| formula | space group | case | functional | result | lab value |
|---|---|---|---|---|---|
| ZrSi2O6 | C222 | -1% uniaxial strain along [100] | HSE06@PBE | calculated minimum direct band gap 6.943 eV | - |
| WReO6 | P4/mmm | - | PET-MAD-S 1.6 (machine-learned potential) | atomic volume 13.4 Å³/atom | - |
| willemite-II silicon nitride | I$\bar{4}$3d, cubic | - | BLYP | calculated minimum direct band gap 4.417 eV | Si3N4 (c (cubic), Fd-3m): band gap = 4.8 eV |
| Ni4GeSi3 | Pm | +1.5% uniaxial strain along [001] | optB88-vdW | calculated electronic band gap 0.00 eV | - |